Computed values

Formula	System	Functional	Remark	Bader partial charge of cobalt [e]	Total spin moment M_tot [Bohr magnetons]
Co atom inserted into amorphous TiSi2O6	q = -1, average of the lowest-energy sites of the cells	r2SCAN	a learned potential made the glass; charge or spin leaves the guest in some cells; an electronic state is unsure	0.47	0.0